r2SCAN gives BaZn₂(PO₄)₂ in P321 a magnetization M of 0.00 μB/atom.

HSE06 predicts that Li₃LaBi₂ in P3̄m1 has a calculated direct band gap of 1.08 eV.

r2SCAN+U gives Mg7Fe3O10 in P4/mmm a ρ_calc of 4.30 g cm⁻³ and a decomposition energy (negative if stable) of 20 meV per atom.

r2SCAN gives ZrIrSn in P6̄2m a magnetization M of 0.00 μB/atom.

PBEsol gives SrRh₃Ga₂ in P6/mmm a magnetization M of 0.00 μB/atom.

r2SCAN predicts that WOsB4 in P-6m2 has an incompressibility of 334 GPa.

r2SCAN+U predicts that Sr₂Ni₃Te₂O₁₂ in C2 has a calculated direct band gap of 0.35 eV.

r2SCAN+rVV10 gives RbCrO₂ in R3̄m a modulus of rigidity of 80 GPa and an elastic modulus (E) of 200 GPa.

r2SCAN+rVV10 gives Fr₂IBr₅ in Fmmm a cell volume per atom of 41.5 Å³/atom.

r2SCAN+D4 gives LiOH·3H₂O in P1 a cell volume per atom of 6.7 Å³/atom.

constrained RPA (on r2SCAN's bands without spin) gives LiRuF₆ in R3̄ (bands: r2scan) an on-site Coulomb repulsion U in the frontier d bands from constrained RPA of 5.2 eV, a constrained-RPA Hund's rule coupling in the frontier d manifold of 0.31 eV, a correlation strength U/W of the frontier d bands from constrained RPA of 13.53 and a ratio (cost of electron transfer between two ions)/(orbital broadening by hopping) of 16.42.

PBE predicts that SmNi₄Ge in Cmmm has a heat of formation of -0.48 eV per atom.